Calculated properties

## Sr4Fe4O11 (strontium iron oxide) [Cmmm]
r2SCAN+U shifted to the HSE06 gap results
direct absorption at 589 nm: 7.5 per μm

## PbVO2(SeO3)F [Pbca], at the r2SCAN geometry
G0W0@r2SCAN results
calculated band gap: 4.69 eV
experiment: PbVO2(SeO3)F (orthorhombic): band gap = 2.69 eV

## cubic ZrW2O8 [P2_13], W on the Zr site (W_Zr)
r2SCAN with HSE06 band edges results
remark: further charges may be stable
transition level above valence band (+2/+1): 3.09 eV
transition level below conduction band (+2/+1): 2.09 eV
transition level above valence band (+1/0): 3.69 eV
transition level below conduction band (+1/0): 1.49 eV
transition level above valence band (0/-1): 4.27 eV
transition level below conduction band (0/-1): 0.91 eV

## CaMg2N2 (calcium magnesium nitride) [P-3m1], native N interstitial (N_i)
r2SCAN with HSE06 band edges results
transition level below conduction band (-1/-3): 0.12 eV

## intermetallic Fe4CuZn4 [I4/mmm]
r2SCAN with spin–orbit coupling results
orbital moments (spins along c, Fe): 0.046 μB
orbital moments (spins along a, Fe): 0.055 μB

## intermetallic AgAuZn2 [P4/mmm], Au-197 Mossbauer data
r²SCAN results
quadrupole splitting (Au): 0.75 mm/s
field gradient Vzz (Au): 7.10 ×10²¹ V/m²
field gradient's asymmetry (Au): 0.00

## cubic GeTe(100)/ZrCl2(0001) heterojunction
r2SCAN+rVV10 with HSE06 band edges results
remark: this method missed its lab check
valence offset (film less substrate): 0.25 eV
conduction offset (film less substrate): -0.85 eV

## intermetallic BaMg4Ag2Zn [R-3m]
r²SCAN results
field gradient Vzz (Ba): -4.12 ×10²¹ V/m²
field gradient's asymmetry (Ba): 0.00
quadrupole coupling size (Ba): 23.5 MHz
highest NQR line (Ba): 11.7 MHz
field gradient Vzz (Ag): -2.07 ×10²¹ V/m²
field gradient's asymmetry (Ag): 0.00

## intermetallic Co14RhIr [P4/mmm]
r2SCAN with spin–orbit coupling results
orbital moments (spins along c, Rh): 0.060 μB
orbital moments (spins along c, Ir): 0.135 μB
orbital moments (spins along a, Rh): 0.061 μB
orbital moments (spins along a, Ir): 0.145 μB

## intermetallic Sc2Mn2Co15 [R-3m]
r2SCAN with spin–orbit coupling results
orbital moments (spins along c, Sc): -0.019 μB
orbital moments (spins along c, Mn): 0.017 μB
orbital moments (spins along a, Sc): -0.020 μB
orbital moments (spins along a, Mn): 0.011 μB

## intermetallic Y2AgAu [P4/mmm]
r²SCAN results
highest NQR line (Au): 32.6 MHz

## Tl(0001) on Sr-ended SrHfO3(010) (orthorhombic perovskite structure)
r2SCAN+rVV10 results
spacing: 2.95 Å